Within PBE, Bi$_{3}$Sb$_{5}$ [R3m] (strained +4.5% in shear between [0001] and [11-20]) is found to have an energy relative to the unstrained cell of 4.022 meV/atom and a shear stress of 0.823 GPa.
Within PET-OMat-S+D3(BJ) (machine-learned potential), tetragonal PbO (-1.5% isotropic strain within the (001) plane) is found to have an energy relative to the unstrained cell of 3.364 meV/atom and a mean in-plane stress, positive in tension of -1.847 GPa.